CrPd₁₂Cu₆ (space group R3̄, #148) by r2SCAN meta-GGA => average Bader volume per Cr atom 10.4 Å³, average Bader volume per Pd atom 15.5 Å³, average Bader volume per Cu atom 11.4 Å³